Simulation summary

With r²SCAN with spin-orbit coupling, we obtain for Li3LuBi2 (I-42d) a r2SCAN overall share of conduction-band-edge spins along a single axis of 50 % and a valley splitting Δ<sub>v</sub> of the valence band edge at the r²SCAN level of 0.000 meV. Calculations on AgIn5Te8 (P-42m) with r²SCAN with spin-orbit coupling yield a r2SCAN overall share of conduction-band-edge spins along a single axis of 50 % and a valley splitting Δ<sub>v</sub> of the valence band edge at the r²SCAN level of 0.000 meV. Calculations on ZnLuPS (P6<sub>3</sub>mc) with r²SCAN with spin-orbit coupling yield a r2SCAN overall share of conduction-band-edge spins along a single axis of 50 % and a valley splitting Δ<sub>v</sub> of the valence band edge at the r²SCAN level of 0.000 meV. With r²SCAN with spin-orbit coupling, we obtain for Zn<sub>3</sub>MgTe<sub>4</sub> (I-42m) a r2SCAN overall share of conduction-band-edge spins along a single axis of 50 % and a valley splitting Δ<sub>v</sub> of the valence band edge at the r²SCAN level of 0.000 meV.